Computed values

ZB GaAs, Sb at the Ga position, charge +1, 1 unpaired electron, no free-carrier scattering, 1e20 defects/cm³ | PBEsol (partly with r2SCAN force constants) + T-matrix and Boltzmann transport (remark: the same calculation in r2SCAN missed its lab check on dopants that give free carriers; the defect's scattering is probably a little low; leaves out scattering by the defect's spin or reorientation; from a small supercell, whose images affect the defect strongly) | mean phonon-defect scattering rate τ⁻¹ at 0.5 THz from the force-constant perturbation V<sub>K</sub> alone: 0.18 ns⁻¹ | mean phonon-defect scattering rate τ⁻¹ at 1 THz from the force-constant perturbation V<sub>K</sub> alone: 5.6 ns⁻¹ | mean phonon-defect scattering rate τ⁻¹ at 1.5 THz from the force-constant perturbation V<sub>K</sub> alone: 120 ns⁻¹ | mean phonon-defect scattering rate τ⁻¹ at 2 THz from the force-constant perturbation V<sub>K</sub> alone: 59 ns⁻¹ | mean phonon-defect scattering rate τ⁻¹ at 3 THz from the force-constant perturbation V<sub>K</sub> alone: 34 ns⁻¹ | mean phonon-defect scattering rate τ⁻¹ at 4 THz from the force-constant perturbation V<sub>K</sub> alone: 6.7 ns⁻¹
hydroxylated MgO(111) (bridging OH coverage 13.1 nm⁻²), reaction OH* + EtSH → SEt* + H2O (surface group's replacement), 0.91 nm² cell | rev-vdW-DF2//r2SCAN+rVV10 (remark: not checked against measurements; the product isn't quite the equation's) | reaction energy ΔE, separated reactants → separated products: 0.76 eV
gas-phase dissociative electron attachment e⁻ + W(iPr)F5 → W(iPr)F4⁻ + F | ωB97M-V//ωB97X-D3(BJ) (remark: not checked against measurements) | minimum energy thermochemically required for the reaction at 0 K: 2.24 eV
gaseous ZrCl2(NEt2), name: dichloro(diethylamido)zirconium | ωB97M-V//ωB97X-D3(BJ) | proportion of Zr 4d character in the extra electron's orbital in the optimised anion structure: 62 % | proportion of Zr 5s character in the extra electron's orbital in the optimised anion structure: 34 % | RMS orbital radius of the additional electron in the relaxed negative ion: 2.0 angstrom
O<sub>3</sub>/Ge(100)-(2×1)-Cl (one Cl bonded to each dimer atom), coverage 0.78 per nm², intact | r2SCAN+rVV10 (remark: distant slab atoms move, so it may depend on the cell's size; at best metastable, as a reacted form is lower in r2SCAN+rVV10; a bond of the surface opens) | E<sub>def</sub>(surface): 3.01 eV | adsorbate distortion energy: 1.56 eV | interaction energy of the deformed adsorbate and surface: -6.10 eV | nonlocal dispersion contribution to the adsorption energy: -0.24 eV | adsorption-induced change in zero-point energy: 0.03 eV | maximum harmonic frequency of the adsorbate: 814 1/cm
a-GaZnO (Ga:Zn = 1:5), O atom (bonded to 4 Zn at 1.95 to 2.09 Å), defect-free, quenched sample 2 | HSE06 on r2SCAN geometries (remark: such values missed their lab check; a learned potential made the glass; the sign means little, as η is near 1) | electric quadrupole coupling constant C_Q of the O-17 nucleus: -2.09 MHz
bare NiAl(110), B atom (in B2H5; bonded to 3 H and B, and to Ni and Al of the surface) of reacted B2H6 (split into B2H5 (on Al and Ni) and H (on Ni)), coverage 1.08 per nm² | PBEsol ΔSCF on r2SCAN+rVV10 geometries (remark: its lab check passed, but had no case like this; other products may be lower) | binding energy of the B 1s photoemission line (zero at the Fermi level, calibrated using one measured line): 189.04 eV
TiO<sub>2</sub> (anatase, (101) surface, no adsorbates), ordered monolayer of the sulfonic acid C12H26O3S (R-SO3H → RSO3* + H*, R = dodecyl, H* on a surface anion), 3.45 molecules per nm², 2 per cell | optB88-vdW on rev-vdW-DF2 geometries (remark: not checked against measurements) | SAM formation energy per molecule vs the unfunctionalized surface and gas-phase precursor (negative if exothermic): -3.17 eV
reaction Ru(EtCp)(dmpd)* → Ru(dmpd)* + (EtCp)* on Ru(10-15), dmpd: 2,4-dimethylpentadienyl | RPBE//rev-vdW-DF2 (remark: this method puts whole depositions too far uphill) | surface reaction energy ΔE, each adsorbate in its own cell: -1.40 eV
monoclinic ZrO2 (space group P21/c), vacancy of O, charge -1, spin 1/2, on the O site with 4 Zr at a mean 2.21 Å, about C1 symmetry, nucleus: O with 4 Zr at 2.13 to 2.30 Å, 3.94 Å from the atom with the most spin | hybrid DFT (HSE06) | ¹⁷O HFC principal value A<sub>ii</sub> (lowest in magnitude): 1.08 MHz | ¹⁷O principal hyperfine coupling constant (middle by magnitude): 1.28 MHz | oxygen-17 hyperfine interaction tensor eigenvalue farthest from zero: -9.27 MHz | core-polarization contribution to the ¹⁷O isotropic hyperfine coupling constant: 2.05 MHz
gaseous RuF5, 10 Pa in 100 Pa of N2 | unimolecular rate theory on ωB97M-V//PBE0-D3(BJ) (remark: this method missed its lab check on main-group rates; the vapour is mostly oligomers, which may decompose faster; faster routes may be missing) | log10 of the upper limit to the total single-step unimolecular decomposition rate via monomers in s⁻¹ at 100 °C: -23.0 | log10 of the upper limit to the total single-step unimolecular decomposition rate via monomers in s⁻¹ at 200 °C: -13.2 | log10 of the upper limit to the total single-step unimolecular decomposition rate via monomers in s⁻¹ at 300 °C: -7.0 | log10 of the upper limit to the total single-step unimolecular decomposition rate via monomers in s⁻¹ at 400 °C: -3.1 | temperature at which an upper bound on the total one-step unimolecular decomposition rate by way of monomers reaches 0.01 s⁻¹: 445 °C
dissociative attachment of a free electron to an isolated AgO molecule to form Ag⁻ and O | PBE0-D3(BJ)//ωB97X-D3(BJ) (remark: not checked against measurements) | minimum energy thermochemically required for the reaction at 0 K: 0.79 eV
polar o-phase (Pca21) Hf<sub>0.5</sub>Zr<sub>0.5</sub>O<sub>2</sub> (111) film with 3 layers of metal ions and vacuum on both sides, polar axis c, Hf and Zr in alternate planes, with 4 H2O taken up on each face and 1 × (H⁺ taken off on the positive face and H⁺ added on the negative face) per 45 Å² cell | PBEsol on r2SCAN+rVV10 geometries (remark: not checked against measurements) | specific surface energy (mean of both faces, relative to the crystal and free H2O at 0 K): -0.40 J m⁻² | ΔE vs. bulk m-phase (P21/c) and free H<sub>2</sub>O at 0 K: -133.4 meV per cation | energy of the parent bulk crystal relative to the bulk monoclinic (P21/c) phase: 55.2 meV per cation | reaction energy per cell of the bare film taking up H<sub>2</sub>O (negative when exothermic): -9.537 eV
nitrogen-on-oxygen substitutional defect in amorphous indium-gallium-zinc oxide (In:Ga:Zn molar ratio of 3:1:1), at an O site originally bonded to Ga at 1.85 Å, Ga at 1.95 Å, In at 2.16 Å | DD-PBE0 (remark: a learned potential made the glass; not checked against measurements, and a related check on crystals missed; one site in one model) | V_O filling energy per ½N<sub>2</sub> (charge 0 vacant, -1 occupied, ε<sub>F</sub> at the CBM, negative if energy is released): 0.62 eV | V_O filling energy per ½N<sub>2</sub> (charge +2 vacant, -1 occupied, ε<sub>F</sub> at the CBM, negative if energy is released): 2.38 eV
the reaction Ni(CH2CHCH2)Cp(g) + 6 SiH2I2(g) → NiSi2(s) + CpH(g) + 4 SiHI3(g) + CH3CHCH2(g) + 3 H2(g) | rev-vdW-DF2 (remark: this method missed its lab check, putting depositions too far uphill) | electronic energy change of the reaction, ΔE: -2.47 eV | reaction free energy ΔG(T = 200 °C, p<sub>i</sub> = 1 bar for each gas): -3.31 eV | reaction free energy ΔG(T = 300 °C, p<sub>i</sub> = 1 bar for each gas): -3.49 eV | reaction free energy ΔG(T = 400 °C, p<sub>i</sub> = 1 bar for each gas): -3.68 eV
solid Si3O2Cl8 (SMILES Cl[Si](Cl)(Cl)O[Si](Cl)(Cl)O[Si](Cl)(Cl)Cl), molecular crystal, space group Pnma, 4 formula units per primitive cell | PBE0-D4//rev-vdW-DF2 (remark: the same calculation in rev-vdW-DF2 missed its lab check on differences between like compounds) | magnitude of the static lattice energy (vibrations neglected): 102.8 kJ mol⁻¹ | sublimation enthalpy ΔH<sub>sub</sub> at 298 K: 97.9 kJ mol⁻¹ | D4 dispersion correction to the static sublimation energy: 116.2 kJ mol⁻¹
a-InGaO (In:Ga = 3:1), O atom (bonded to 2 In and 1 Ga at 1.82 to 2.24 Å), defect-free, quenched sample 3 | HSE06 on r2SCAN geometries (remark: such values missed their lab check; a learned potential made the glass) | electric quadrupole coupling constant C_Q of the O-17 nucleus: 5.64 MHz
CH<sub>2</sub>C(C)NC* on Co/Si-terminated CoSi(100) | rev-vdW-DF2 | minimum bond length from adsorbed-species carbon to surface cobalt: 1.77 angstrom | minimum bond length from adsorbed-species carbon to surface silicon: 1.83 angstrom | maximum C-N bond length within the adsorbate: 1.42 angstrom | length of the longest C-C bond within the adsorbed species: 1.46 angstrom | intramolecular C–H bond length of the adsorbed species: 1.09 angstrom
encounter complex of CuCl and NH<sub>3</sub> en route to the oxidative-addition product CuH(NH<sub>2</sub>)Cl in the gas phase, singlet | r2SCAN-D4//ωB97X-D3(BJ) (remark: not checked against measurements) | ΔH_298 with respect to the isolated reactants: -183.2 kJ mol⁻¹
the reaction cyclo[C(CH3)(SiI3)CHCHCHCH]* → cyclo[C(CH3)(SiI2)CHCHCHCH]* + I* on Sc/Si-terminated ScSi(010) (axes c < a < b) | harmonic transition-state theory on r2SCAN+rVV10//rev-vdW-DF2 (remark: the same calculation in rev-vdW-DF2 missed its lab check on barriers; a pose with a barely broken bond is lower; the program warned about an electronic state; it probably has a faster way to split; no saddle, as the path falls straight to the products; a reactant or product has no intact minimum) | log10(k<sub>rev</sub>/s⁻¹) at 300 °C, per site at unit coverages: 2.2
one He atom on free-standing pristine monolayer 1H-TaS2 | optB86b-vdW on rev-vdW-DF2 geometries (remark: r2SCAN+rVV10 missed its lab check on the few such cases measured; partly strain, at rev-vdW-DF2's lattice constant) | ΔE (free gas → permeation TS): 3.22 eV | energy barrier E<sub>b</sub> for crossing the membrane from the physisorption well: 3.25 eV | energy barrier from the in-pore well to the highest point of the permeation path: 0.81 eV
a bilayer of α-In2Se3 (fourfold side up) on α-In2Se3 (fourfold side down) in AbBcA CaBbC stacking, sites lettered from the bottom, anions in capitals | HSE06 on r2SCAN+rVV10 geometries (remark: not checked against measurements) | theoretical bandgap energy: 1.37 eV
wurtzite AlN with 8.33% Er on the cation sublattice, stress-free, one quasi-random Al44Er4N48 cell, uniform polarization reversal through the layered hexagonal structure | DFT-PBEsol (remark: the same calculation in r2SCAN+rVV10 missed its lab check; real films switch at far lower fields) | intrinsic coercive field from the maximum slope of the switching path, forward: 24.4 MV/cm | intrinsic coercive field from max. dE/dP along the path, backward switching: 24.4 MV/cm
amorphous SiO2 with 4.1 OH per nm², SiH3Cl adsorbed, 1.45 nm² cell, gas at 10 Pa | transition-state theory on r2SCAN+rVV10 (remark: not checked against measurements; one patch of a glass that a learned potential made; the slab has a lower form) | log10 of the equilibrium fractional coverage by the intact molecule at 250 °C, ignoring reactions: -6.6
zinc-blende InP, As at the In position, in its lowest form at each charge | hybrid DFT (HSE06) | charge-state transition level (1+/0) referenced to the VBM: 0.90 eV | dε(+1/0)/dP, referenced to the VBM: 22 meV/GPa | pressure coefficient of E<sub>C</sub> − ε(+1/0): 67 meV/GPa
Mo (space group Im-3m, No. 229), He bound to a monovacancy, He next to 14 Mo | DFT (r2SCAN) | Bader charge on He: -0.12 e | volume of the He atom's Bader basin: 5.4 Å³
gaseous ZnEt(iBu)⁺, doublet, cation of: ethyl(isobutyl)zinc | ωB97X-D3(BJ) | Zn(center)–C(ligand) distance: 2.058 angstrom | C–Zn–C angle: 177 deg
Mg–Kr pair (neutral atoms, isolated), lowest electronic state found, relative to the separate atoms | scalar-relativistic PBE0 (remark: not checked against measurements) | energy relative to the separated atoms at R = 1.1 Å: 62.39 eV | energy relative to the separated atoms at R = 1.2 Å: 44.56 eV | energy relative to the separated atoms at R = 1.3 Å: 31.70 eV | energy relative to the separated atoms at R = 1.4 Å: 22.43 eV | energy relative to the separated atoms at R = 1.5 Å: 15.86 eV | energy relative to the separated atoms at R = 1.6 Å: 11.24 eV
gas-phase negative ion formation via e⁻ + CoI<sub>2</sub> → CoI⁻ + I | PBE0-D3(BJ)//ωB97X-D3(BJ) (remark: not checked against measurements; a ground state's spin is unsure) | minimum energy thermochemically required for the reaction at 0 K: 1.45 eV
amorphous In-Ga-Zn oxide (In:Ga:Zn = 1:1:4), Zn atom (bonded to 4 O at 1.94 to 2.01 Å), defect-free, quenched sample 2 | HSE06 on r2SCAN geometries (remark: such values missed their lab check; a learned potential made the glass; the sign means little, as η is near 1) | electric quadrupole interaction constant C_Q(⁶⁷Zn): -15.0 MHz
an isolated pair of neutral Si and Sr atoms, lowest electronic state found, positive if the Sr end is positive | scalar-relativistic r2SCAN | dipole moment with the atoms 1.1 Å apart: 4.34 D | dipole moment with the atoms 1.2 Å apart: 4.70 D | dipole moment with the atoms 1.3 Å apart: 5.19 D | dipole moment with the atoms 1.4 Å apart: 5.71 D | dipole moment with the atoms 1.5 Å apart: 6.19 D | dipole moment with the atoms 1.6 Å apart: 6.62 D
decomposition of MoBr<sub>4</sub>* into MoBr<sub>3</sub>* and Br* over the Mo/Si-terminated (110) facet of MoSi<sub>2</sub> in its tetragonal phase | RPBE//rev-vdW-DF2 (remark: this method puts whole depositions too far uphill) | surface reaction energy ΔE, each adsorbate in its own cell: 0.20 eV